Calculated properties

1. substitutional phosphorus on the sulfur sublattice of a suspended 2H-WS₂ monolayer at 2% compressive biaxial strain: HSE06 q at E_F = E_VBM + E_g/2 -1 e, q_max (stable charge states) 0.00 e, minimum stable defect charge q_min -1 e
2. S_ad on free-standing ML InSe: dielectric-dependent range-separated hybrid r2SCAN (remark: a charge is only barely stable) q at E_F = E_VBM + E_g/2 0.00 e, q_max (stable charge states) 1 e, minimum stable defect charge q_min 0.00 e
3. Co on W's site beside O on Se's site in free-standing monolayer 2H-WSe₂: dielectric-dependent range-separated hybrid r2SCAN q at E_F = E_VBM + E_g/2 0.00 e, q_max (stable charge states) 1 e, minimum stable defect charge q_min -2 e